1. RbAu₂PSe₄(0 0 1) slab (I222), 13.1 Å thick layer: TM (remark: doubtful: it includes the strain energy of another functional's geometry) surface energy γ 0.2 J/m2
2. Mg₂TeS (Cmmm): HSE06 hybrid DFT E_form -1.2 eV atom⁻¹
3. Sr₂Pd₃AgBi₄ (P4̄m2), neutral Ag self-interstitial, simulation box of 30 atoms: r²SCAN+D3(BJ)-ATM+SOC electronic density of states near the Fermi level (within about 0.4 eV) 0.399 states/eV per atom
4. Ir₈Cu (I4/mmm): DFT-LDA electronic density of states near the Fermi level (within about 0.2 eV) 1.137 states/eV per atom
5. ZnGeO₃(1 0 0) slab (Pnma), 5.1 Å thick layer: MS-B86bl calculated Eg 1.7 eV
6. MgCd₂HgTe₄ (P3m1), neutral Mg vacancy, simulation box of 32 atoms: r2SCAN meta-GGA (remark: doubtful) total spin moment per cell 0.459 Bohr magnetons, maximum atom-resolved spin moment 0.063 Bohr magnetons
7. GeSi₆C (Amm2), Sn-for-Si substitution (next to 1 C), 1-in-24 replacement: DFT (PBEsol) energy of substitution 0.8 eV
8. U2N2Te (I4/mmm), (101) surface, 3.7 Å film: r2SCAN meta-GGA surface energy γ 1.0 J/m2
9. VMoGe₄ (Cmme): HSE06 hybrid DFT electronic density of states near the Fermi level (within about 0.4 eV) 0.294 states/eV per atom, G_Hill 133.4 GPa, Hill-averaged Young's modulus 318.0 GPa, Poisson's ratio (Voigt–Reuss–Hill average) 0.191, longitudinal wave speed cL in a polycrystal 6.486 km/s, aggregate shear-wave velocity VS 4.007 km/s
10. FePtNi2 (I4/mmm), (100) surface, 7.3 Å film: BEEF-vdW net magnetic moment μ 1.2 μB/atom
11. LaScPt₂Zn(1 0 0) slab (I4̄m2), 6.1 Å thick layer: MS-B86bl electronic density of states near the Fermi level (within about 0.2 eV) 0.616 states/eV per atom
12. MnFe₃ (I4/mmm): BEEF-vdW (remark: doubtful) net magnetic moment μ 0.1 μB/atom
13. MgZn₄Se₅ (I4̄), neutral Se vacancy (next to 1 Mg and 3 Zn), relative to the pure elements, supercell of 30 atoms: DFT-LDA (remark: doubtful: it includes the strain energy of another functional's geometry) energy of formation 3.9 eV
14. Ir₄InSe₈ (I4̄m2), neutral In antisite on the Se site (3-fold site), relative to the pure elements, supercell of 26 atoms: HSE06 hybrid DFT (remark: doubtful: it includes the strain energy of another functional's geometry) energy of formation 0.8 eV
15. Rh₆Mg₄InGa (I4/mmm): MS1 (remark: doubtful: it includes the strain energy of another functional's geometry) E_form -0.5 eV atom⁻¹
16. MgIn₂Po₄(1 0 1) slab (I4̄2m), 11.4 Å thick layer: r2SCAN meta-GGA electron affinity χ 4.2 eV
17. Sc₃PdAg₂(1 1 0) slab (P4/mmm), 9.4 Å thick layer: HSE06 hybrid DFT calculated Eg 0.0 eV
18. LaVO4 (P4/nbm), (100) surface, 5.7 Å film: r²SCAN+rVV10 ionization energy 7.3 eV
19. AgCu₂Al₂(1 0 0) slab (P4/mbm), 3.6 Å thick layer: r2SCAN meta-GGA work function 4.1 eV
20. VGaO₃(101̄0) slab (P6₃/mmc), 8.2 Å thick layer: r2SCAN meta-GGA maximum atom-resolved spin moment 1.685 Bohr magnetons
21. BaNb₄O₆ (P4/mmm), Sr-for-Ba substitution, 1-in-4 replacement: PBEsol+DMFT maximum long-time d-shell magnetic moment in the paramagnetic phase 0.134 Bohr magnetons, largest instantaneous d-shell moment m_inst 1.544 Bohr magnetons
22. Ag₃Cu(1 0 0) slab (P4/nmm), 7.1 Å thick layer: r2SCAN meta-GGA electronic density of states near the Fermi level (within about 0.2 eV) 0.277 states/eV per atom
23. ScBiS₂, film, in (010) orientation,, approximately 7 Å in thickness, {11-20}-oriented with respect to the parent hexagonal axes: r2SCAN meta-GGA electron affinity χ 3.9 eV
24. Zr3TiTa4Ge4 (Amm2): SOGGA11 E_form -0.7 eV atom⁻¹